DFT results

- gas-phase proton-transfer reaction NbBr5 + H2O2 → Nb(OOH)Br4 + HBr: ωB97X-D3(BJ) r_Nb–O (new bond in product 1) 1.95 Å, Mayer bond index for the Nb-O bond formed in the first product 1.34, Hirshfeld partial charge on the Nb atom of the first product 0.65 e, new H–Br bond length in the second product 1.42 Å, MBO(H–Br) for the new bond in the second product 0.99
- gaseous Nb(O)Et3, name: triethyloxoniobium: ωB97X-D3(BJ) distance between the niobium and oxygen atoms 1.689 Å, Nb–C distance (center to ligand) 2.151 Å, smallest C–Nb–C bond angle 110 degrees, maximum C-Nb-C angle 112 degrees, minimum bond angle θ(C–Nb–O) 106 degrees, largest ∠C–Nb–O 109 degrees
- gas-phase proton-transfer reaction Nb(CH3O)5 + HCl → Nb(CH3O)4Cl + CH3OH: ωB97X-D3(BJ) Nb–O bond distance (reacting bond, first reactant) 1.90 Å, Mayer bond order in reactant 1 of the Nb–O bond involved in the reaction 0.96, Nb partial charge in the first reactant (Hirshfeld scheme) 1.00 e, H–Cl bond length (reacting bond, second reactant) 1.28 Å, Mayer bond order of the reacting H-Cl bond in the second reactant 0.99
- the gas-phase protolysis Nb(CH3)3Cl2 + CH3OH → Nb(CH3O)(CH3)2Cl2 + CH4: ωB97X-D3(BJ) r_Nb–O (new bond in product 1) 1.84 Å, Mayer bond index for the Nb-O bond formed in the first product 1.10, Hirshfeld partial charge on the Nb atom of the first product 0.80 e, new H–C bond length in the second product 1.10 Å, MBO(H–C) for the new bond in the second product 1.00